Task: estimate the PBEsol result for O diffusion along the Σ9 (114)[1-10] symmetric tilt grain boundary in bcc Mo (remark: the same calculation in r2SCAN missed its lab check).
Answer: interstitial O migration energy along [1-10] 0.85 eV and interstitial O migration energy along [22-1] 2.44 eV